DFT results

At the PBEsol+D3(BJ) level, Ca3PClIBr (space group Pmmm) shows a polycrystalline transverse sound velocity of 2.836 km s⁻¹ and a Θ_D (elastic) of 308.9 K.

According to r2SCAN+D3(BJ), Ge replacing Bi in Sr3Bi2Se6 (space group R-3m) (1 in 6) has an energy of substitution of 1.30 eV.

At the HSE12 level, a neutral Ge-on-Si antisite defect in La2Ni2GeSi (space group P4mm) (24-atom cell) shows a density of states within about 0.4 eV of the Fermi energy of 0.457 states/eV per atom.

According to r2SCAN+D3(BJ), AgCrO3F (space group C2/m) has a theoretical energy band gap of 1.61 eV.

At the r2SCAN meta-GGA level, the (110) Ti2VCN2 surface (space group I4/mmm) (8.3 Å film) shows a density of states within about 0.2 eV of the Fermi energy of 0.474 states/eV per atom.

According to DFT (PBEsol), Ag2SnSe3 (space group Fdd2) has a lattice constant a of 8.490 Å, a lattice parameter b of 25.67 Å and a lattice constant c of 11.81 Å.

According to HSE06 hybrid DFT, ScAuSnS4 (space group Imma) has a heat of formation of -0.93 eV atom⁻¹.

According to r2SCAN meta-GGA, the (010) delta-Mn2GeO4 surface (9.3 Å film) (remark: not the ground state) has a surface energy of 1.14 J m-2.

At the DFT (PBEsol) level, a neutral Cr vacancy in V3Cr2Al2 (space group R-3m) (28-atom cell) shows a mean radial displacement of the defect's first coordination shell (positive outward) of -0.057 Å and a largest displacement magnitude among host-lattice atoms of 0.229 Å.

At the r2SCAN meta-GGA level, CaMg4Au2 (space group P42/mnm) shows a lattice constant a of 8.297 Å and a lattice constant c of 4.458 Å.

At the DFT (PBEsol) level, the (010) HfNiGe surface (space group Pnma) (3.8 Å film) shows a density of states within about 0.2 eV of the Fermi energy of 0.634 states/eV per atom.

According to rMS-RPBEl, a neutral Zn-on-Cr antisite defect in MnZnCr4S8 (space group F-43m) (28-atom cell, from the pure elements) (remark: doubtful: it includes the strain energy of another functional's geometry) has a defect formation energy of 2.01 eV.

At the vdW-DF2 level, a neutral Ir vacancy (site 2 of 3) in Ir3RhAl6 (space group P3m1) (30-atom cell, from the pure elements) shows a defect formation energy of 1.43 eV.

According to vdW-DF-cx, MoNiCuAl (space group P4mm) has a density of states within about 0.4 eV of the Fermi energy of 0.552 states/eV per atom.

At the r2SCAN+SOC level, the (11-20) HfTa2MoC3 surface (space group R3m) (6.2 Å film) shows a work function of 3.77 eV.

At the DFT (PBEsol) level, Au replacing Ag in AgCu2 (space group Fd-3m) (1 in 8) shows a density of states within about 0.4 eV of the Fermi energy of 0.318 states/eV per atom.

At the SevenNet-0 (machine-learned potential) level, Ba8ZnHg3As2P6 (space group P1) (remark: doubtful: it relaxed to a cell whose proportions differ from the given one's by over 8%) shows a mean atomic volume of 32.5 Å3/atom.

At the DFT-LDA level, V3CoNi2Si3 (space group P3m1) (remark: doubtful: it includes the strain energy of another functional's geometry) shows a heat of formation of -0.09 eV atom⁻¹.

At the HSE06 hybrid DFT level, the (110) cubic NaO3Cl surface (9.3 Å film) shows a surface energy of 0.24 J m-2.

According to DFT (PBEsol), Fe replacing Al in chalcopyrite AgAlS2 (25% Fe) has a total magnetization of the cell of 4.997 Bohr magnetons and a maximum atom-resolved spin moment of 3.404 Bohr magnetons.

At the PET-OMat-S (machine-learned potential) level, In replacing Ir in MoIr3 (space group P6_3/mmc) (1 in 18) shows an energy of substitution of 1.90 eV.

At the HSE06 hybrid DFT level, In2GaN3 (space group P-3m1) shows a theoretical energy band gap of 1.47 eV.

According to HISS, ordered GaP0.5Sb0.5 (space group C2/m) has a density of states within about 0.2 eV of the Fermi energy of 0.350 states/eV per atom and a mean Fermi velocity ⟨v_F⟩ of 10.30 10⁵ m/s.

According to optB86b-vdW, the (100) Pb3SSeTe surface (space group C2/m) (6.5 Å film) (remark: doubtful: it includes the strain energy of another functional's geometry) has a surface energy of 0.65 J m-2.

According to r2SCAN meta-GGA, Pb replacing Zr in rock-salt ZrC (1 in 16) has an energy of substitution of 7.77 eV.

According to r2SCAN meta-GGA, P replacing S in K2WO3S (space group P-1) (1 in 4) has a theoretical widest gap in the density of states around E_F of 1.967 eV and a theoretical electronic gap between occupied and empty levels of 0.920 eV.

At the DFT-LDA level, L21 NbRu2Al shows a density of states within about 0.4 eV of the Fermi energy of 0.134 states/eV per atom.

According to PET-OMAD-S (machine-learned potential), ordered WSi0.5Ge1.5 (space group Amm2) (remark: doubtful: the cell and its end members may not have kept one structure) has a mixing enthalpy with respect to Cmcm WSi2 and Cmcm WGe2 of 25.00 meV/atom.

At the r2SCAN+rVV10 level, the (11-20) Ga3BN3P surface (space group P3m1) (7.9 Å film) shows an electron affinity χ of 3.97 eV.

According to vdW-DF2, the (11-20) Pb3Sn2STe4 surface (space group R3m) (8.9 Å film) has a VBM depth below vacuum of 4.98 eV.

According to HSE06 hybrid DFT, the (100) PdAu2Zn6 surface (space group C2/m) (8.3 Å film) (remark: doubtful: it includes the strain energy of another functional's geometry) has a surface energy of 1.18 J m-2.

According to DFT (PBEsol), As substituting for Si (site 2 of 4) in HfTi4Mo3Si8 (space group Pmm2) (1 in 16) has a density of states within about 0.4 eV of the Fermi energy of 0.571 states/eV per atom.